Simulation summary

crystal  symmetry  system  method  remark  result  experimental value
fully lithiated graphite (LiC<sub>6</sub>)  -  (10-10) face, 7.5 Å film  DFT (PBE)  -  density of states within about 0.2 eV of the Fermi level 0.317 states/eV per atom  -
Al4AsSb3  Cm  (010) surface, 8.6 Å film  SevenNet-0 (machine-learned potential)  -  surface energy 0.45 J/m²  -
orthorhombic Ga<sub>4</sub>AlAs<sub>5</sub>(100)  No. 44  4.0 Å film  r2SCAN meta-GGA  -  theoretical band gap 1.99 eV  Al0.2Ga0.8As (alloy, F-43m): band gap 1.76 eV (film, low temperature, -400 mV bias, photocurrent onset)
hexagonal Fe<sub>2</sub>SeTe(11-20)  No. 187  4.0 Å film  PET-OMat-S (machine-learned potential)  -  surface energy 0.08 J/m²  -
monoclinic CdZnO<sub>2</sub>  No. 8  neutral Cd-site vacancy, under +3% of biaxial strain in the (10-10) plane (on the ordered crystal's own axes), 36-atom cell, from the pure elements  DFT-LDA  doubtful: it includes the strain energy of another functional's geometry  formation energy 5.42 eV  -
CdI2-type hafnium diselenide  -  atomically thin sheet, 1 layer  PET-OMat-S+D3(BJ) (machine-learned potential)  -  cleavage energy 0.42 J/m²  -
cubic thallium hexachlorostannate(111)  No. 225  11.9 Å film  DFT-LDA  -  surface energy 0.14 J/m²  -
thorium brannerite (ThTi<sub>2</sub>O<sub>6</sub>)  -  (010) face, 5.7 Å film  r2SCAN meta-GGA  -  electron affinity 2.92 eV  -